Simulation summary

1. bixbyite In2O3 (space group Ia-3), Mo substituting for In, charge +1, spin 1, on the In site with 6 O at a mean 2.19 Å, about C2 symmetry, nucleus: In with 6 O at 2.13 to 2.28 Å, 3.85 Å from the atom with the most spin, mean of 2 alike: HSE06 quadrupole coupling eQVzz/h of ¹¹⁵In 178 MHz, field-gradient asymmetry η 0.58, net spin on the atom (in its Voronoi cell) 0.003 electrons, net s spin on the atom (in its PAW sphere) 0.002 electrons, net p spin on the atom (in its PAW sphere) 0.001 electrons
2. rutile SnO2, In substituting for Sn, charge +1, spin 1, about C2v symmetry, nucleus: In with 6 O at 2.06 to 2.31 Å, part of the defect, 2.3 Å from the atom with the most spin: r2SCAN on HSE06 geometries quadrupole coupling eQVzz/h of ¹¹⁵In 204 MHz, net spin on the atom (in its Voronoi cell) -0.010 electrons
3. baddeleyite-type HfO2, F substituting for O adjacent to In substituting for Hf, charge +1, spin 1/2, on the O site with 3 Hf at a mean 2.08 Å, about C1 symmetry, nucleus: In with 6 O at 2.09 to 2.31 Å and 1 F at 2.38 Å, part of the defect, 2.2 Å from the atom with the most spin: DD-PBE0 on HSE06 geometries quadrupole coupling eQVzz/h of ¹¹⁵In 115 MHz, net spin on the atom (in its Voronoi cell) -0.004 electrons
4. InGaZnO4 (space group P2/m), Re on Ga's site, Ga and Zn ordered in rows, charge +1, spin 3/2, about C1 symmetry, nucleus: In with 6 O at 2.13 to 2.25 Å, 3.7 Å from the atom with the most spin: DD-PBE0 on HSE06 geometries (remark: the sign means little, as η is near 1) quadrupole coupling eQVzz/h of ¹¹⁵In -167 MHz
5. beta-Ga2O3 (space group C2/m), In substituting for Ga adjacent to a Ga vacancy defect, charge -2, spin 1/2, on the Ga site with 4 O at a mean 1.84 Å and the Ga site with 6 O at a mean 2.00 Å, about Cs symmetry, nucleus: In with 6 O at 2.08 to 2.23 Å, part of the defect, 6.8 Å from the atom with the most spin: r2SCAN on HSE06 geometries quadrupole coupling eQVzz/h of ¹¹⁵In 125 MHz, net spin on the atom (in its Voronoi cell) 0.000 electrons